Simulation summary

Crystal  Case  Functional  Remark  Net Ir growth per cycle (400 °C) [atoms/nm²]
thermal atomic layer deposition of iridium on the Ir(111) surface with [Ir(C2H4)2(acac)] followed by O2 and then H2  doses: 10 Pa for 2 s then 100 Pa for 10 s then 100 Pa for 10 s, with 5 s purges, acac: acetylacetonate  a mean-field microkinetic model on rev-vdW-DF2 (worse than guessing on published processes)  this model missed its lab check; the model has no sink for the precursor's carbon, so any that stays limits growth; etching; that may be false, as this functional puts deposition too far uphill; the outcome rests on a by-product's vapour pressure, which is very unsure; etching may be this functional's error  -5.1